DFT-PBEsol run on LiZnC12 (P6/mmm), +1.6% (11-20) biaxial strain finished: density of states N(E) averaged over approximately EF ± 0.4 eV = 0.135 states/eV per atom
DFT (r2SCAN) run on FeF3 (Pm-3m) finished: magnetic moment per atom = 1.25 Bohr magnetons per atom
DFT-PBE run on TaZn2 (P63/mmc), -1% (0001) biaxial strain finished: strain energy per atom = 3.096 meV/atom, mean in-plane stress σ∥ (positive = tensile) = -3.069 GPa
PBE+D3(BJ) run on BiSbSe3 (P21/m) finished: ΔE relative to the R3m ordered structure (33% unlike pairs) = -3.987 meV/atom
PBE+D3 run on In2GaAlN4 (I-4) (remark: doubtful: it includes the strain energy of another functional's geometry) finished: formation energy from the elements = -0.58 eV per atom
RPBE+D3 run on GaAlN2 (Cm), +2% (100) biaxial strain finished: calculated Eg = 2.79 eV
DFT (r2SCAN) run on AuCd (P63/mmc), in the AuSn lattice finished: density of states N(E) averaged over approximately EF ± 0.2 eV = 0.260 states/eV per atom, average Fermi velocity = 11.44 10⁵ m/s
MEAM (force field) run on MnCoNi6 (R-3m), at 8 GPa finished: average volume per atom = 10.7 A^3/atom
revPBE+D3(BJ)-ATM run on ScInN2 (P3m1) (remark: without LO-TO splitting) finished: ω_max(Γ) = 565 cm^-1
PET-OMat-S (machine-learned potential) run on TiHf2NbSi4 (Pmmm) finished: Voigt–Reuss–Hill shear modulus = 46.66 GPa, polycrystalline Young's modulus (Hill) = 125.3 GPa, νH = 0.342, vL (polycrystal) = 5.045 km s⁻¹, aggregate shear-wave velocity VS = 2.470 km s⁻¹, θD from elastic constants = 324.1 K
DFT (r2SCAN) run on In4Ga2As3Sb3 (Amm2) finished: density of states N(E) averaged over approximately EF ± 0.4 eV = 0.272 states/eV per atom
RPBE run on FeNiO2 (C2/m) finished: magnetic moment per atom = 0.00 Bohr magnetons per atom
HSE06@PBE run on Sr2HfZrO6 (Fm-3m), at 3 GPa finished: calculated minimum vertical band gap = 5.406 eV
DFT-PBE run on CoCu (P3m1), +0.75% biaxial strain in the (0001) plane finished: lattice strain perpendicular to the (0001) planes = -0.448 %
DFT-PBEsol run on Co3Si (P63/mmc), ferromagnetically ordered finished: formation energy from the elements = -0.30 eV per atom
DFT-PBEsol run on MnRhNiSn (F-43m), +3% (111) biaxial strain finished: average volume per atom = 14.8 A^3/atom